Calculated properties

Q: What does DFT-r2SCAN give for BaAlO(BO$_3$) [#15] (without spin polarization)?
A: The V/N is 15 Å3/atom.

Task: estimate the r2SCAN, from the optical spectrum result for Fe$_3$Pd$_4$ [#12].
Answer: intraband plasma frequency 5.30 eV

Q: What does DFT-r2SCAN give for BaIn$_2$F$_8$ [#12]?
A: The ρ$_{calc}$ is 6.07 g/cm³, the energy relative to competing phases is -5 meV atom⁻¹ and the cohesive energy is 4.48 eV per atom.

Q: What does r2SCANh give for LuCuTe$_2$ [#156]?
A: The calculated bandgap is 1.4 eV.